[RPBE//r²SCAN+rVV10] amorphous SiO2 with 4.1 OH per nm², etch step (*O)3SiF + HF(g) → (*O)2SiF2 + *OH (HF breaking the Si-O back bond), at a site where one Si atom starts bonded to F at 1.59, O at 1.60, O at 1.63, O at 1.63 Å, 1.45 nm² cell (remark: r2SCAN+rVV10 missed its lab check on barriers; one patch of a glass that a learned potential made; one site of one small amorphous model; the reference surface relaxed to a lower form; the surface is metastable, as it has a lower form): activation barrier relative to the adsorbed state = 1.24 eV, transition state energy with respect to the separated reactants = 0.87 eV, reverse reaction barrier = 1.66 eV
[HSE06-D3(BJ)//r²SCAN+rVV10 with a ωB97M-V cluster correction] (2×1) Si(100) with one hydrogen atom chemisorbed on each atom of the surface dimers, etch step (*Si)2(*SiH)Si(CH3) + HCl(g) → (*Si)2SiCl(CH3) + *SiH2 (HCl breaking the Si-Si dimer bond), 1.18 nm² surface cell (remark: r2SCAN+rVV10 missed its lab check on barriers): activation barrier relative to the adsorbed reactants = 1.42 eV, TS energy relative to isolated reactants = 1.28 eV, Ea,rev = 2.10 eV, effective barrier (largest energy rise from an earlier to a later state along the pathway) = 1.42 eV
[RPBE//r²SCAN+rVV10] 2×1-reconstructed Si0.5Ge0.5(100) surface, one H per dimer atom, etch step H2O2(g) → H2O (near the surface, with no covalent bond to it) + O (on the site's own Si and its neighbour Ge), with the surface's Si-Ge (the named bond) parted (the first reaction of H2O2 near the Si-Ge dimer bond of (*Ge)(*GeH)(*Si)SiH), one Si at the site coordinated before the step to H at 1.49 Å, Si at 2.36 Å and Ge at 2.40 and 2.45 Å, 1.22 nm² simulation cell (remark: r2SCAN+rVV10 missed its lab check on barriers; another bond may react more easily; one random arrangement of the alloy): activation barrier relative to the adsorbed state = 0.68 eV, transition state energy with respect to the separated reactants = 0.78 eV, reverse reaction barrier = 4.73 eV, overall activation energy, taken as the largest climb from any state to a later one = 0.78 eV
[PBE0-D3(BJ) on r²SCAN+rVV10 geometries] non-crystalline Al2O3, reaction Al-O + H2 → Al-H + H-O of one molecule with one Al-O bond, one scissile bond of 1.83 Å chosen for a low-energy transition state and product, 5 O around the attacked Al, 3 Al around the leaving O at 118° and 148° to the scissile bond (remark: barely checked against measurements; a learned potential made the glass; other bonds change too; probably about 0.2 eV too low, to judge by coupled cluster on molecules; the search is unsure in glasses with a metal): transition-state energy above the molecule's lowest state beside the bond = 0.30 eV